Within GGA-PBEsol, YAu3Ga2 in P-1, No. 2 is found to have a density of states within about 0.4 eV of the Fermi level of 0.354 states/eV per atom. Within PBEsol+DMFT, a (0001)-oriented film of hafnium disilicide (~11 Å thick, outermost Hf replaced by Nb) is found to have a largest lasting moment of a d shell in the paramagnet of 0.215 μB, a largest instantaneous moment of a d shell of 1.757 μB and a mass enhancement of the quasiparticles of 1.068. Within AM05, a neutral Sb interstitial in In3Al3P4Sb2 in P1 (48-atom cell) (remark: doubtful) is found to have a net spin moment of the cell of 0.247 μB and a largest spin moment on one atom of 0.036 μB. Within HSE06 hybrid DFT, a (100)-oriented BPSe4 surface in I-4, No. 82 (5.6 Å thick layer) is found to have a calculated band gap of 2.21 eV. A neutral O vacancy (site 2 of 4) in Li3AlGa2O6 in Cm (36-atom cell, from the pure elements) was studied in HSE06 hybrid DFT, where its formation energy equals 3.08 eV. ZrPd3 in I4/mmm, No. 139 was studied in HSE06 hybrid DFT, where its calculated band gap equals 0.00 eV. Within HSE06 hybrid DFT, Hf2V3Rh in R-3m, No. 166 (remark: doubtful: the average over energy may be far from the value at the Fermi level itself, and can even change the other way) is found to have a density of states within about 0.4 eV of the Fermi level of 0.476 states/eV per atom. Within r2SCAN+rVV10, Cs(K) in KFeFCl2 in P4/mmm, No. 123 (substituted fraction x = 1/6) is found to have a net spin moment of the cell of 0.000 μB and a largest spin moment on one atom of 3.435 μB. TaRu in C2/c was studied in rMS-RPBEl, where its density of states within about 0.4 eV of the Fermi level equals 0.683 states/eV per atom. Hf(Pt) in Pt2B in P6_3/mmc, No. 194 (2.78% Hf-doped) was studied in BEEF-vdW, where its density of states within about 0.4 eV of the Fermi level equals 0.455 states/eV per atom. Within HSE06 hybrid DFT, a (110)-oriented ZrCu2Zn surface in Fm-3m, No. 225 (6.5 Å thick layer) is found to have a work function of 4.01 eV. Within vdW-DF3-opt1, a (100)-oriented PtAu surface in Cmmm, No. 65 (5.6 Å thick layer) (remark: doubtful: it includes the strain energy of another functional's geometry) is found to have a surface energy of 2.14 J/m2.